Computed values

When a surface O atom (bonded to H and Si, and to Hf of the adsorbate; level with the adsorbate-free surface's top heavy atom) beside the adsorbed product of the step O-Hf(NEtMe)3* + MeNH2 → O-Hf(NHMe)(NEtMe)2* + HNEtMe (earlier: Hf(NEtMe)4 binds at O-H and loses NEtMe as HNEtMe) on α-cristobalite SiO2(101) surface with 4.9 single silanol groups per nm² (coverage 0.61 per nm²) is calculated with r2SCAN on r2SCAN+rVV10 geometries (remark: the product may have lower forms), the ground-state Bader charge of O is -1.50 e and the final-state partial charge on O from Bader analysis, including the charge of the core hole is -0.96 e.